{"compound": "hafnium oxide (HfO2)", "space_group": "#29", "system": "N-on-O substitution next to a N-on-O substitution, charge +1, spin 1/2, on the O site with 3 Hf at a mean 2.10 Å and the O site with 3 Hf at a mean 2.10 Å, about C1 symmetry, nucleus: O with 4 Hf at 2.14 to 2.25 Å, 3.0 Å from the atom with the most spin", "method": "r2SCAN on HSE06 geometries", "remark": "the electron may be partly the host's own; in a test radical the isotropic part was over 25% off the all-electron value", "isotropic hyperfine parameter a for ¹⁷O [MHz]": -4.84, "¹⁷O dipolar hyperfine coupling T (A∥ = a_iso + 2T) [MHz]": -1.42}
{"compound": "monoclinic zirconia", "system": "Tc-on-Zr substitution, charge -3, spin 1, about C1 symmetry, nucleus: O with 3 Zr at 2.06 to 2.16 Å, 2.96 Å from the atom with the most spin", "method": "DD-PBE0 on HSE06 geometries", "remark": "this charge is never the stable one; the ground state is unsure", "isotropic hyperfine parameter a for ¹⁷O [MHz]": -12.5, "¹⁷O dipolar hyperfine coupling T (A∥ = a_iso + 2T) [MHz]": -2.07, "eQV_zz/h at the ¹⁷O nucleus [MHz]": -0.47, "Voronoi spin population of the atom [electrons]": 0.037}
{"compound": "beta-gallium oxide", "system": "C-on-O substitution, charge -1, spin 1/2, on the O site with 3 Ga at a mean 1.87 Å, about Cs symmetry, nucleus: O with 3 Ga at 1.84 to 1.96 Å, 2.99 Å from the atom with the most spin", "method": "PBEsol on HSE06 geometries", "isotropic hyperfine parameter a for ¹⁷O [MHz]": -14.3, "¹⁷O dipolar hyperfine coupling T (A∥ = a_iso + 2T) [MHz]": -4.73, "eQV_zz/h at the ¹⁷O nucleus [MHz]": 6.50, "Voronoi spin population of the atom [electrons]": 0.035}
{"compound": "rutile titanium dioxide", "space_group": "#136", "system": "Mo-on-Ti substitution, charge +1, spin 1/2, about Cs symmetry, nucleus: O with 1 Mo at 1.79 Å and 2 Ti at 2.15 Å, 1.79 Å from the atom with the most spin", "method": "DD-PBE0 on HSE06 geometries", "remark": "its structure isn't quite that of the measured centre", "isotropic hyperfine parameter a for ¹⁷O [MHz]": 3.94, "¹⁷O dipolar hyperfine coupling T (A∥ = a_iso + 2T) [MHz]": 2.18, "eQV_zz/h at the ¹⁷O nucleus [MHz]": 0.38, "Voronoi spin population of the atom [electrons]": -0.021}
{"compound": "corundum (alumina)", "system": "Mn-on-Al substitution, charge +1, spin 3/2, about C3 symmetry, nucleus: O with 3 Al at 1.88 to 2.02 Å and 1 Mn at 1.92 Å, 1.92 Å from the atom with the most spin, mean of 3 alike", "method": "PBEsol on HSE06 geometries", "isotropic hyperfine parameter a for ¹⁷O [MHz]": -0.24, "¹⁷O dipolar hyperfine coupling T (A∥ = a_iso + 2T) [MHz]": 2.12, "Voronoi spin population of the atom [electrons]": 0.011}
{"compound": "cubic yttrium oxide", "system": "Fe-on-Y substitution, charge 0, spin 5/2, on the Y site with 6 O at a mean 2.28 Å, about S6 symmetry, nucleus: O with 1 Fe at 2.13 Å and 3 Y at 2.27 to 2.32 Å, 2.13 Å from the atom with the most spin, mean of 6 alike", "method": "DD-PBE0 on HSE06 geometries", "isotropic hyperfine parameter a for ¹⁷O [MHz]": -9.34, "¹⁷O dipolar hyperfine coupling T (A∥ = a_iso + 2T) [MHz]": -2.39, "eQV_zz/h at the ¹⁷O nucleus [MHz]": -2.36, "Voronoi spin population of the atom [electrons]": 0.103}
{"compound": "MgO", "space_group": "Fm-3m", "system": "Fe on Mg's site, charge +2, spin 2, about D4h symmetry, nucleus: O with 1 Fe at 1.90 Å and 5 Mg at 2.14 to 2.39 Å, 1.9 Å from the atom with the most spin, mean of 4 alike", "method": "DD-PBE0 on HSE06 geometries", "isotropic hyperfine parameter a for ¹⁷O [MHz]": -5.37, "¹⁷O dipolar hyperfine coupling T (A∥ = a_iso + 2T) [MHz]": 3.31, "eQV_zz/h at the ¹⁷O nucleus [MHz]": -5.59, "Voronoi spin population of the atom [electrons]": -0.010}
{"compound": "rutile SnO2", "space_group": "P42/mnm", "system": "Os on Sn's site, charge +3, spin 1/2, about D2h symmetry, nucleus: O with 3 Sn at 2.05 to 2.08 Å, 3.61 Å from the atom with the most spin, mean of 4 alike", "method": "HSE06", "isotropic hyperfine parameter a for ¹⁷O [MHz]": -0.95, "¹⁷O dipolar hyperfine coupling T (A∥ = a_iso + 2T) [MHz]": -0.83, "eQV_zz/h at the ¹⁷O nucleus [MHz]": 6.70, "η_Q": 0.04, "Voronoi spin population of the atom [electrons]": 0.003, "p-projected spin magnetization within the atom's PAW sphere [electrons]": 0.003}
{"compound": "hafnon (hafnium silicate)", "system": "Al-on-Si substitution next to an interstitial H atom, charge +1, spin 1/2, about C1 symmetry, nucleus: O with 1 Si at 1.63 Å and 2 Hf at 2.11 to 2.31 Å, 2.83 Å from the atom with the most spin", "method": "r2SCAN on HSE06 geometries", "remark": "in a test radical the isotropic part was over 25% off the all-electron value", "isotropic hyperfine parameter a for ¹⁷O [MHz]": -4.78, "¹⁷O dipolar hyperfine coupling T (A∥ = a_iso + 2T) [MHz]": -5.77}
{"compound": "tetragonal strontium titanate", "system": "Au-on-Ti substitution, charge -2, spin 1/2, about C1 symmetry, nucleus: O with 1 Ti at 1.84 Å, 1 Au at 2.10 Å and 4 Sr at 2.59 to 2.97 Å, 2.1 Å from the atom with the most spin, mean of 4 alike", "method": "HSE06", "remark": "this charge is never the stable one; some of the distortion may be the host's own", "isotropic hyperfine parameter a for ¹⁷O [MHz]": -80.0, "¹⁷O dipolar hyperfine coupling T (A∥ = a_iso + 2T) [MHz]": -13.8, "eQV_zz/h at the ¹⁷O nucleus [MHz]": -3.67, "η_Q": 0.08, "Voronoi spin population of the atom [electrons]": 0.086, "spin-up minus spin-down s occupation in the atom's PAW sphere [electrons]": 0.009}
{"compound": "bixbyite In2O3", "space_group": "Ia-3", "system": "Hf on In's site next to a vacancy of In, charge -1, spin 1/2, on the In site with 6 O at a mean 2.18 Å and the In site with 6 O at a mean 2.19 Å, about C1 symmetry, nucleus: O with 3 In at 2.16 to 2.30 Å, with the most spin", "method": "HSE06", "remark": "this charge is never the stable one", "isotropic hyperfine parameter a for ¹⁷O [MHz]": -44.6, "¹⁷O dipolar hyperfine coupling T (A∥ = a_iso + 2T) [MHz]": -129, "eQV_zz/h at the ¹⁷O nucleus [MHz]": -14.2, "η_Q": 0.18, "Voronoi spin population of the atom [electrons]": 0.890, "spin-up minus spin-down s occupation in the atom's PAW sphere [electrons]": 0.012}
{"compound": "low quartz (silica)", "system": "Hf-on-Si substitution next to a S-on-O substitution, charge -1, spin 1/2, about C1 symmetry, nucleus: O with 1 Si at 1.59 Å and 1 Hf at 1.94 Å, 1.94 Å from the atom with the most spin", "method": "DD-PBE0 on HSE06 geometries", "remark": "this charge is never the stable one", "isotropic hyperfine parameter a for ¹⁷O [MHz]": -8.91, "¹⁷O dipolar hyperfine coupling T (A∥ = a_iso + 2T) [MHz]": -1.31, "eQV_zz/h at the ¹⁷O nucleus [MHz]": -2.96, "Voronoi spin population of the atom [electrons]": 0.014}
{"compound": "ordered Hf0.5Zr0.5O2", "space_group": "#7", "system": "F-on-O substitution next to a W-on-Hf substitution, polar orthorhombic phase, Hf and Zr in alternate (001) planes, charge +1, spin 1, on the O site with 2 Hf and 1 Zr at a mean 2.11 Å, about C1 symmetry, nucleus: O with 1 W at 2.06 Å, 1 Hf at 2.15 Å and 2 Zr at 2.18 to 2.29 Å, 2.06 Å from the atom with the most spin", "method": "PBEsol on HSE06 geometries", "isotropic hyperfine parameter a for ¹⁷O [MHz]": 1.13, "¹⁷O dipolar hyperfine coupling T (A∥ = a_iso + 2T) [MHz]": -2.66, "eQV_zz/h at the ¹⁷O nucleus [MHz]": -1.71, "Voronoi spin population of the atom [electrons]": 0.064}
{"compound": "wurtzite zinc oxide", "system": "Cu-on-Zn substitution next to a Na-on-Zn substitution, charge -1, spin 1/2, about Cs symmetry, nucleus: O with 1 Cu at 1.86 Å, 2 Zn at 1.92 Å and 1 Na at 2.22 Å, 1.86 Å from the atom with the most spin", "method": "DD-PBE0 on HSE06 geometries", "isotropic hyperfine parameter a for ¹⁷O [MHz]": -30.1, "¹⁷O dipolar hyperfine coupling T (A∥ = a_iso + 2T) [MHz]": -18.8, "eQV_zz/h at the ¹⁷O nucleus [MHz]": 4.15, "Voronoi spin population of the atom [electrons]": 0.109}